Computed values

| crystal | space group | case | theory | remark | E_form (EF at midgap) [eV] |
|---|---|---|---|---|---|
| zinc-blende indium monoantimonide | F4̄3m | Zr(In) defect, in the growth that favours it most | r2SCAN+rVV10 with HSE06 band edges | further charges may be stable | 1.75 |
| Ca₄GeN₄ | P2₁/c | C(N) defect, site 4e at 0.4 0.52 0.61, in the growth that favours it most | r2SCAN with HSE06 band edges | further charges may be stable | 2.47 |